| formula | symmetry | system | theory | remark | result |
|---|---|---|---|---|---|
| sphalerite SeZn | - | Si_Zn defect, atoms exchanged with reservoirs of the pure elements | rev-vdW-DF2 with HSE06 band edges | not checked against measurements | formation energy with the Fermi level at midgap 1.93 eV; lowest-formation-energy charge state at midgap 2 e |
| reaction [MoO4]²⁻ + C6H6O ⇌ [MoO3(C6H5O)(OH)]²⁻ in aqueous solution | - | ligand, in any protonation state: phenolate | LC-ωPBE-D3(BJ)/SMD//B3LYP-D4 with no outer waters | not checked against measurements, and ωB97M-V/SMD's mean absolute error on binding constants is 8.1 log units | log_10 K (25 °C) -10.7 |
| amorphous mixed oxide of indium, gallium and zinc in the atomic proportions 2:1:3 | - | O atom (bonded to 3 In and 1 Zn; 2.76 Å from the defect) at an O vacancy holding one H (charge +1; as H on metal; the missing O was bonded to 2 In and 1 Zn; nearest metals Zn at 1.8 Å, In at 2.0 Å, In at 2.3 Å, In at 3.3 Å and Zn at 3.5 Å) | DFT-r2SCAN | not checked against measurements; a learned potential made the glass; without the cell's charged background, about 0.2 eV higher per unit of positive charge; with the core hole its sign may differ | O 1s binding energy shift in the initial-state approximation, relative to the O mean in the pristine film 0.25 eV; O 1s binding energy shift without final-state effects, relative to the same atom in the absence of the defect 0.25 eV |
| bilayer PtS2 at 0° twist with the stacking sequence AbC AbC | - | site letters run upward through the stack, cations lowercase and anions uppercase | rev-vdW-DF2 | not checked against measurements | frequency of the shearing vibration between rigid layers 30.2 cm⁻¹; ω_LBM (rigid layers) 27.4 cm⁻¹ |
| ion-pair production in the gas phase (e + ScH2(NH2) → ScH2⁺ + NH2⁻ + e) | - | - | B2GP-PLYP-D3(BJ)//ωB97X-D3(BJ) | not checked against measurements; a ground state's spin is unsure | minimum energy thermochemically required for the reaction at 0 K 10.51 eV |
| m-ZrO2 (110) slab in vacuum (P21/c, 6 cation layers) | - | no adsorbates | HSE06 on r²SCAN+rVV10 geometries | this method missed its lab check; the k-mesh can miss a band edge | ionization energy from the bulk VBM averaged over both surfaces 6.72 eV |
| non-crystalline In-Ga oxide of metal composition In:Ga = 3:1 | - | H on metal at an O vacancy holding two H (charge 0) | LAK on r²SCAN geometries | such values missed their lab check, which had only other elements; a learned potential made the glass | ²H C_Q magnitude (mean of 8 sites) 0.072 MHz; smallest ²H NMR quadrupolar coupling magnitude C_Q in a set of 8 sites 0.038 MHz; upper end of the range of ²H C_Q magnitudes at 8 sites 0.110 MHz; 1σ width of the distribution of ²H quadrupolar coupling (C_Q) magnitudes over 8 sites 0.025 MHz |
| loss of neutral CF3 on electron ionization of gas-phase Zn(CF3) to leave Zn⁺ and 2 free electrons | - | - | ωB97M-V//ωB97X-D3(BJ) | not checked against measurements | minimum energy thermochemically required for the reaction at 0 K 10.17 eV |
| B19 AuCd | Pmma | r2SCAN structure, axes b < a < c | PBEsol + Boltzmann transport with a constant mean free path | not checked against measurements | relative resistivity change in a transverse magnetic field (orbital effect, averaged over three axes, B times mean free path of 100 T nm) 1.5 %; relative resistivity change in a transverse magnetic field (orbital effect, averaged over three axes, B times mean free path of 1000 T nm) 31 %; orbital Δρ/ρ (B ∥ I, three-axis average, Bℓ = 100 T nm) 0.52 %; orbital Δρ/ρ (B ∥ I, three-axis average, Bℓ = 1000 T nm) 9.3 % |
| Ag impurity in the Σ17 (410)/[001] symmetrical tilt grain boundary of fcc Cu | - | one segregated atom for every 0.79 nm² of boundary | DFT-PBEsol | only its sign in r2SCAN was checked against measurements | ΔW_sep per solute atom (Rice-Wang), as-cleaved solute site, negative for embrittlement 0.18 eV |
| rutile (O2Ti) | - | Ir_Ti defect | DFT-HSE06 | - | nearest-neighbour distance d_NN of Ir (neighbour: O), charge +3 1.87 Å; off-centre displacement of the Ir atom at charge +3 0.00 Å; nearest-neighbour distance d_NN of Ir (neighbour: O), charge +2 1.89 Å; off-centre displacement of the Ir atom at charge +2 0.00 Å; nearest-neighbour distance d_NN of Ir (neighbour: O), charge +1 1.91 Å; off-centre displacement of the Ir atom at charge +1 0.01 Å |
| oxygen vacancy complexed with NH in the vicinity of the SiO2/InGaZnO4 interface (both amorphous, model 2) | - | z = 0.5 Å into amorphous InGaZnO4, with z = 0 at interface 2 | DFT-HSE06 | one site in one model; the passivant doesn't stay bonded at the defect | net spin polarization N↑ − N↓ in charge state +2 0.00 μ_B |
| amorphous mixed oxide of indium, gallium and zinc in the atomic proportions 10:1:1 | - | O atom (bonded to 2 In and 1 Ga; to 3 In and 1 Ga without the defect; 2.27 Å from the defect) at an O vacancy (charge 0; the missing O was bonded to 2 In and 1 Ga; nearest metals In at 1.7 Å, In at 1.8 Å, Ga at 2.2 Å, In at 3.6 Å and Zn at 3.8 Å) | HSE06 on r²SCAN geometries | such values missed their lab check; a learned potential made the glass; it may ionize in a larger cell | ¹⁷O QCC (C_Q) 5.73 MHz |
| gaseous 4-MeOC6H4NH2⁺ | - | doublet, cation of: 4-methoxyaniline | ωB97X-D3(BJ) | - | Hirshfeld atomic spin population of oxygen 0.15; Hirshfeld spin population on the CH3 group 0.01 |
| HfO2 | Pca21 | vacancy of O, on the O site with 4 Hf neighbours at a mean 2.18 Å, net spin 0 μB at charge 0 and 1 μB at charge -1 | HISS | this method missed its lab check | transition level ε(-/0) measured from the VBM 6.07 eV; transition level ε(-/0) measured down from the CBM 0.90 eV |
| isolated neutral Si–Sr atom pair | - | head-on impact, CM-frame energies, lowest electronic state obtained | scalar-relativistic CCSD(T) | not checked against measurements | closest-approach distance at 1 eV 2.243 Å; closest-approach distance at 3 eV 1.987 Å; closest-approach distance at 10 eV 1.637 Å; closest-approach distance at 30 eV 1.343 Å; closest-approach distance at 100 eV 1.038 Å; closest-approach distance at 300 eV 0.750 Å |